First-principles data

formula & system & theory & Cu-F distance [Å] & Cu-O distance [Å] & Cu-N distance [Å] & F-Cu-N angle [degrees] & F-Cu-O angle [degrees] & N-Cu-O angle [degrees] \\
\hline
gaseous CuF(dmap)⁻ & singlet, anion of: (1-dimethylamino-2-propoxo)fluorocopper & ωB97X-D3(BJ) & 1.844 & 1.874 & 2.616 & 104 & 177 & 79 \\